Simulation summary

Within DD-PBE0 on HSE06 geometries, a Cu_Zr center in m-ZrO2 (charge +1, spin 1, about C1 symmetry, nucleus: Zr with 7 O at 2.04 to 2.36 Å, 2.36 Å from the atom with the most spin) (remark: a lower, rearranged state exists) is found to have a Voronoi atomic spin population ρ of -0.016 electrons.

A Tl_Si center in diamond cubic Si [Fd-3m] (charge 0, spin 1/2, about C3v symmetry, nucleus: Si with 3 Si at 2.32 to 2.35 Å and 1 Tl at 2.53 Å, 4.14 Å from the atom with the most spin, mean of 3 alike) was studied in HSE06 hybrid DFT (remark: probably depends on the cell's size), where its Voronoi atomic spin population ρ equals 0.025 electrons, its site-projected net spin of p character (PAW sphere) equals 0.010 electrons and its d contribution to the site's PAW-sphere spin magnetisation equals 0.002 electrons.